Simulation summary

Calculations on the reaction O-H* + AlMe2Cl → O-AlMeCl* + CH4 (first ligand exchange) on hydroxylated m-ZrO₂(1̄11) with 4.5 bridging OH groups per nm² (1.33 nm² cell) with transition-state theory on HSE06-D3(BJ)//r²SCAN+rVV10 (remark: r2SCAN+rVV10 missed its lab check on barriers; a lower path may exist) yield a log10 of the rate constant of crossing the barrier in s⁻¹ (from the adsorbed state, 100 °C) of 4.3, a log10 of the rate constant of crossing the barrier in s⁻¹ (from the adsorbed state, 200 °C) of 6.0, a log10 of the rate constant of crossing the barrier in s⁻¹ (from the adsorbed state, 300 °C) of 7.1 and a log10 of the rate constant of crossing the barrier in s⁻¹ (from the adsorbed state, 400 °C) of 7.9.

With r²SCAN ΔSCF on r²SCAN+rVV10 geometries, we obtain for a C atom (bonded to H and 2 C, and to Ru of the surface; one of 4 alike) of intact adsorbed benzotriazole on bare RuAl(110) (coverage 1.00 per nm²) (remark: not checked against measurements) a core-level C 1s binding-energy shift (relative to C bonded to H and 2 C in gaseous benzotriazole, a mean over 4 such atoms, after adding the adsorbate-free surface's work function) of -1.47 eV, an initial-state part of the C 1s shift (relative to C bonded to H and 2 C in gaseous benzotriazole, a mean over 4 such atoms, after adding the adsorbate-free surface's work function) of 1.13 eV and a final-state (screening) part of the C 1s shift (relative to C bonded to H and 2 C in gaseous benzotriazole, a mean over 4 such atoms, after adding the adsorbate-free surface's work function) of -2.60 eV.

With LDA on r²SCAN+rVV10 geometries, we obtain for a shorted capacitor of monoclinic (P21/c) ZrO₂ (001) between O-ended RuO₂(100) electrodes (8 cation planes thick, clamped to the polar phase's lattice, twofold axis a along the polar phase's long axis, rutile RuO2 strained to fit the film, abrupt single-domain model) (remark: not checked against measurements; an electrode reconstructed; an energy is sensitive to spin; an electrode reconstructed in the reference capacitor; the film didn't stay polar in the reference capacitor) an energy relative to the same capacitor with a film that started polar of 33 meV per formula unit.

With ωB97M-V/SMD//B3LYP-D4, we obtain for the second transition state in the aqueous cleavage of the Si-O bond of Si(OH)2F-OSiH3 (a cluster model of SiO2) by water (no further explicit waters, etchant at 1 mol/L, associative path; at this point: Si-O breaks and H transfer) a Si-O Wiberg bond order (bond to the leaving group) of 0.40, an intrinsic atomic orbital charge on the central Si of 1.96 e and an intrinsic atomic orbital charge on the leaving O of -0.96 e.

Calculations on a vacancy of Si in HfSiO4 (I41/amd) (charge +2, spin 2, about Cs symmetry, nucleus: Hf with 8 O at 2.06 to 2.30 Å, 4.68 Å from the atom with the most spin) with DD-PBE0 on HSE06 geometries (remark: a lower, rearranged state exists; the state is in doubt) yield a net spin on the atom (in its Voronoi cell) of -0.019 electrons.

With r²SCAN, we obtain for a Ga atom (bonded to 5 O; 1.99 Å from the defect) at an O vacancy (charge +2; the missing O was bonded to 3 Ga; nearest metals Ga at 1.4 Å, Ga at 2.0 Å, Ga at 2.3 Å, Ga at 2.7 Å and Ga at 3.3 Å) in Ga₂O₃ in the amorphous state (remark: not checked against measurements; a learned potential made the glass; without the cell's charged background, about 0.2 eV higher per unit of positive charge; with the core hole its sign may differ) an initial-state Ga 1s binding-energy shift (relative to its element's mean in the defect-free film) of -0.18 eV and an initial-state Ga 1s binding-energy shift (relative to the same atom without the defect) of -0.15 eV.

Calculations on surface reaction Al(CH₃)ClI* → AlClI* + CH₃* over Al-terminated D0_23-ZrAl₃(110) with rev-vdW-DF2 (remark: this method missed its lab check) yield an activation barrier from the adsorbed reactant of 0.24 eV and an energy of the transition state relative to the gas-phase reactant of -1.78 eV.

With r²SCAN on HSE06 geometries, we obtain for Ga on Ge's site next to a vacancy of Ge in diamond-cubic Ge (Fd-3m) (at the measured lattice, charge 0, spin 1/2, about Cs symmetry, nucleus: Ge with 4 Ge at 2.45 to 2.46 Å, 6.29 Å from the atom with the most spin, mean of 2 alike) (remark: sensitive to the k-mesh; rough, as it's sensitive to the k-mesh; the isotropic part lacks core polarization) an isotropic ⁷³Ge hyperfine coupling a of -7.65 MHz and an axial ⁷³Ge hyperfine coupling b (A∥ = a + 2b) of -0.97 MHz.

Calculations on an ordered monolayer of the carboxylic acid C5H10O2 (R-COOH → RCOO* + ½ H2, R = butyl) on bare Cu(110) (5.58 molecules per nm², 1 per cell) with optB88-vdW on rev-vdW-DF2 geometries (remark: not checked against measurements; a thicker slab binds a little more weakly) yield a reaction energy per molecule (from the uncoated surface and the gas, negative if favourable) of -1.61 eV.

Calculations on the gas-phase ion-pair formation e⁻ + Co(vtms)(CO)2(NO) → Co(CO)2(NO)⁻ + SiMe3(vinyl)⁺ + e⁻ (vtms: vinyltrimethylsilane) with B2GP-PLYP-D3(BJ)//ωB97X-D3(BJ) (remark: not checked against measurements) yield a thermochemical threshold energy at 0 K of 8.85 eV.

With r²SCAN+rVV10, we obtain for the band of the antisymmetric deformation of CH3 bonded to three Ru (the higher in wavenumber of 2 such; one mode per cell) at the reacting site after the step AlMe3 → AlMe2* + Me* on Ru(0001) surface with a (2×2) overlayer of O in hcp hollows at 0.25 ML coverage (1.0 nm² cell) (remark: such values missed their lab check in r2SCAN+rVV10; the product may have lower forms) a harmonic wavenumber of 1421 cm-1 and a harmonic wavenumber with D in place of H of 1028 cm-1.

Calculations on gaseous Ru(NH2)2Cl4 with PBE0-D3(BJ)//ωB97X-D3(BJ) (remark: the singlet is spin-contaminated, so the true gap may be twice this; spin-contaminated; a species has a lower, rearranged form) yield an energy of the singlet relative to the triplet of 3.1 kJ/mol.

With r²SCAN+rVV10, we obtain for zincblende BeO with 16.7% Mg cation substitution (stress-free, one quasi-random Be40Mg8O48 cell) (remark: not checked against measurements) a lattice constant a of 3.921 Å.

Calculations on SiH₂CH₃/PF₃-covered tetragonal MoSi₂(112) (Si-terminated, 4.0 PF₃/nm²) (1.24 nm² cell) with rev-vdW-DF2 (remark: the surface itself rearranges; the layer rearranges into a lower form than its reference; an adsorbed state may be short-lived; the layer has a lower arrangement that the search missed; the search may have missed a lower arrangement of the layer) yield a net Bader charge on the adsorbate of 0.22 e, a work function change on adsorption of 0.57 eV and a highest harmonic wavenumber of the adsorbate of 3056 cm-1.

Calculations on Sn_5 cluster on the clean TiC(100) surface (lowest form found, unreacted with the surface) with RPBE (remark: the same calculation in r2SCAN+rVV10 missed its lab check; a larger cell may hold a lower, longer shape) yield a binding energy per atom against isolated adatoms (positive if bound) of 0.86 eV, an energy to detach one atom as an isolated adatom of 0.77 eV, a binding energy per atom against free atoms (positive if bound) of 3.02 eV and an energy to split into adsorbed clusters of 3 and 2 atoms of 0.83 eV.

With HSE06 (relaxed in HSE06), we obtain for interstitial F in amorphous In-Ga-Zn oxide (In:Ga:Zn = 1:2:1) (at a site where it rests at charge -1 as a fluoride ion, with F bonded to Ga at 2.03 Å, In at 2.32 Å, In at 2.58 Å, Fermi level at the conduction band minimum, against ½F2) (remark: a learned potential made the glass; not checked against measurements; one site in one model) a formation energy (charge -1) of -3.28 eV.

Calculations on GaCl₂(H₂O)–NHGa(OH)₂(H₂O) + H₃O⁺(aq) (Ga–N acid hydrolysis, GaN cluster model) (3 further explicit waters, etchant at 1 mol/L, hydrolysis) with LC-ωPBE-D3(BJ)/SMD//B3LYP-D4 (remark: this method missed its lab check; the metal has fewer neighbors than in many solids, so may react far more easily than its film; the metal may hold too few waters; ωB97M-V's barriers on metals are below measured ones; forms with a further bridge, which can be much lower, were left out) yield a Gibbs energy barrier at 25 °C (largest rise from the reactants or any minimum reached first) of 77.5 kJ/mol and a log10 of the Eyring rate per bond in s⁻¹ (25 °C, 1 mol/L of etchant) of -0.8.

With G0W0@ωB97X-D3(BJ)//ωB97X-D3(BJ), we obtain for gaseous Mo(OMe)3 (name: trimethoxomolybdenum) (remark: not checked against measurements) a binding energy of occupied level 13 (counted from the highest, with levels of like energy grouped) of 30.1 eV.

With r²SCAN+rVV10, we obtain for a C atom (in C6O5W; bonded to O and W; one of 5 alike) of reacted W(CO)6 (split into C6O5W (on Al) and O (on Al)) on bare Al(111) slab (coverage 0.91 per nm²) (remark: other products may be lower) a bond length C-O of 1.16 Å, a bond length C-W of 2.02 Å and a height above the adsorbate-free surface's top heavy atom of 3.4 Å.

With r²SCAN, we obtain for P on Zr's site in rock-salt ZrN (Fm-3m) (remark: not checked against measurements) a relaxation volume of -0.3 Å³, a slope of the formation energy with tensile biaxial strain in the (001) plane of 8 meV/% and a slope of the formation energy with tensile strain under uniaxial stress along [100] of 3 meV/%.

With r²SCAN+rVV10//rev-vdW-DF2, we obtain for CH₂C* → CH₂* + C* on Si/Ti-terminated Ti₅Si₃(0001) (remark: the same calculation in rev-vdW-DF2 missed its lab check; run without spin, with rev-vdW-DF2's change with spin added; the program warned about an electronic state; an adsorbed atom has sunk below the surface) an activation barrier from the adsorbed reactant of 0.19 eV.

Calculations on an N atom (in C6H16HfN2; bonded to 2 C and Hf; one of 2 alike) of the adsorbed product of the step O-H* + O-Hf(NEtMe)3* → (O)2Hf(NEtMe)2* + HNEtMe (earlier: Hf(NEtMe)4 binds at O-H and loses NEtMe as HNEtMe) on amorphous Ta₂O₅ with 4.7 OH groups/nm² (coverage 0.79 per nm²) with r²SCAN ΔSCF on r²SCAN+rVV10 geometries (remark: its lab check passed, but had no case like this; one small patch, and a learned potential made the glass; the surface is metastable, as it has a lower form; the product may have lower forms) yield a core-level N 1s binding energy (from the vacuum level of the adsorbate-free surface, calibrated to one measured line) of 402.43 eV.

Calculations on one H atom on free-standing monolayer h-BN, four-atom hole around one B (that B and its three neighbours removed) (at the transition state for passing through) with r²SCAN+rVV10 (remark: bonds of the sheet break open) yield a harmonic wavenumber of the guest with the sheet held still (highest mode) of 1644 cm-1, a harmonic wavenumber of the guest with the sheet held still (2nd highest mode) of 1417 cm-1 and a harmonic wavenumber of the guest with the sheet held still (3rd highest mode, negative if imaginary) of -601 cm-1.

Calculations on Co (P6₃/mmc, No. 194) (under a constant hydrostatic tension of 2 GPa, in tension along [0001], other stresses relaxed, stress and strain counted from the hydrostatic state) with PBEsol (remark: past the first instability in PBEsol) yield a transverse strain (perpendicular to the load and to [2-1-10], at 12.5% tensile strain) of -1.9 %, a transverse strain (perpendicular to the load and to [2-1-10], at 15% tensile strain) of -2.1 %, a transverse strain (perpendicular to the load and to [2-1-10], at 17.5% tensile strain) of -2.4 %, a transverse strain (perpendicular to the load and to [2-1-10], at 20% tensile strain) of -2.6 %, a transverse strain (perpendicular to the load and to [2-1-10], at 22.5% tensile strain) of -2.8 % and a transverse strain (perpendicular to the load and to [2-1-10], at 25% tensile strain) of -3.0 %.

Calculations on the B_N defect in zinc blende BN (charge +1, spin 1/2, about Cs symmetry, nucleus: B with 3 B at 1.60 to 1.73 Å, part of the defect and with the most spin) with HSE06 (remark: the ground state is unsure; in a test radical the isotropic part was over 25% off the all-electron value) yield an isotropic ¹¹B hyperfine coupling a of 2.44 MHz and an axial ¹¹B hyperfine coupling b (A∥ = a + 2b) of 37.1 MHz.

With rev-vdW-DF2, we obtain for HfNI3 adsorbed on Hf/N-terminated HfN(100) a shortest bond from adsorbate Hf to surface N of 2.17 Å, a shortest bond from adsorbate Hf to surface Hf of 3.01 Å, a shortest bond from adsorbate I to surface Hf of 2.98 Å, a shortest bond from adsorbate N to surface Hf of 1.97 Å, a longest Hf-I bond length within the adsorbate of 3.12 Å and a Hf-N bond length within the adsorbate of 1.89 Å.

Calculations on breaking of the Si-H bond of SiH₃-H by HF₂⁻ ions accompanied by NH₄⁺ in aqueous solution (3 further explicit waters, etchant at 1 mol/L, its parts already together, associative path) with PBE0-D3(BJ)/SMD//B3LYP-D4 (remark: this method missed its lab check) yield a Gibbs energy barrier at 25 °C (largest rise from the reactants or any minimum reached first) of 68.0 kJ/mol and a log10 of the Eyring rate per bond in s⁻¹ (25 °C, 1 mol/L of preassociated etchant) of 0.9.

Calculations on the reaction 3 Rh(acac)3(g) + 4/3 Si3H8(g) → Rh3Si4(s) + 9 CH3CCH(g) + 9 CH2CO(g) + 5/6 H2(g) + 9 H2O(g) (acac: acetylacetonate) with rev-vdW-DF2 (remark: this method missed its lab check, putting depositions too far uphill) yield an electronic reaction energy of 22.26 eV, a reaction free energy with each gas at 1 bar (200 °C) of 2.06 eV, a reaction free energy with each gas at 1 bar (300 °C) of -1.80 eV and a reaction free energy with each gas at 1 bar (400 °C) of -5.62 eV.

Calculations on rutile TiO2 with 4 V for Ti and 1 Ti vacancy in 12 formula units (lowest arrangement found, stress-free, space group P1) with r²SCAN+rVV10 (remark: not checked against measurements; another form of the cell is lower in this method) yield a share of O in the valence band edge of 0.97, a share of V in the conduction band edge of 0.62, a share of Ti in the conduction band edge of 0.25 and a share of O in the conduction band edge of 0.13.

With ωB97M-V/SMD//B3LYP-D4, we obtain for the aqueous ScCl₂(H₂O)-NHSc(OH)₂(H₂O) + OH⁻ reaction (Sc–N cleavage, ScN cluster model) (3 further explicit waters, etchant at 1 mol/L, hydrolysis) (remark: this method missed its lab check; the change with temperature is unreliable; the metal has fewer neighbors than in many solids, so may react far more easily than its film; the metal may hold too few waters; ωB97M-V's barriers on metals are below measured ones; forms with a further bridge, which can be much lower, were left out) a Gibbs energy barrier at 80 °C (largest rise from the reactants or any minimum reached first) of 53.8 kJ/mol and a log10 of the Eyring rate per bond in s⁻¹ (80 °C, 1 mol/L of etchant) of 4.9.

Calculations on the reaction Si-O + NH3 → Si-NH2 + H-O of one molecule with one Si-O bond in borosilicate glass with an atomic ratio B:Si = 4:15 (modeled as Si₃₀B₈O₇₂) (at one 1.62 Å bond picked for a low transition state, with the attacked Si bonded to 4 O, and the leaving O to 1 B and 1 Si at an angle of 126° to the bond) with r²SCAN+rVV10 (remark: this method missed its lab check on reaction energies; the glass is a bond-switching model; other bonds change too) yield a free energy of reaction (each gas at 1 bar, 25 °C) of 0.86 eV, a free energy of reaction (each gas at 1 bar, 400 °C) of 1.48 eV and a free energy of reaction (each gas at 1 bar, 900 °C) of 2.27 eV.

Calculations on the gas-phase reaction Pt(PF3)4 → Pt(PF3)3 + PF3 with a collision-limit estimate on PBE0-D3(BJ) (remark: not checked against measurements) yield a log10 of an upper bound on the high-pressure rate constant in s⁻¹ (200 °C) of 7.0, a log10 of an upper bound on the high-pressure rate constant in s⁻¹ (300 °C) of 9.4 and a log10 of an upper bound on the high-pressure rate constant in s⁻¹ (400 °C) of 11.0.